According to RPBE, Ti2TaPt5 (space group Ibam) has an energy of hydrogen adsorption with the revised Perdew–Burke–Ernzerhof (RPBE) functional of -0.50 eV, an OH adsorption energy (RPBE) of -1.551 eV and a ΔE(*H) − ΔE(*OH) (GGA-RPBE) of 1.05 eV.